{"formula": "loss of one H atom from adsorbed CH2CC to the Ru(10-11) surface, leaving CHCC* and H*", "xc": "r2SCAN+rVV10//rev-vdW-DF2", "remark": "not checked against measurements", "reaction energy (each species adsorbed separately) [eV]": -0.31}